DFT results

formula; symmetry; system; method; remark; isotropic ¹³C hyperfine coupling constant [MHz]; anisotropic ¹³C HFC A_aniso (A∥ = A_iso + 2A_aniso) [MHz]
4H-SiC; P6₃mc; nearest-neighbor P_{C}–Be_{Si} pair, 4H polytype, charge 0, spin 1/2, on the hexagonal site of Si and the quasi-cubic site of C, about C1 symmetry, nucleus: C with 4 Si at 1.88 to 1.90 Å, 5.97 Å from the atom with the most spin; r²SCAN on HSE06 geometries; in a test radical the isotropic part was over 25% off the all-electron value; 13.1; 4.70